Simulation summary

At the r2SCAN on r2SCAN+rVV10 geometries level, an isolated slab with 6 metal-atom layers built from bulk P42/nmc HfO₂ in the (001) orientation (orientation given for a 3.6 × 3.6 × 5.2 Å bulk cell, each surface carrying 1 adsorbed H₂O per 25 Å²) (remark: the same calculation in r2SCAN+rVV10 missed its lab check; the film left that phase as it relaxed, and what it became depends on the search) shows an energy change from the bare film (per H2O taken up, negative if favorable) of -2.187 eV.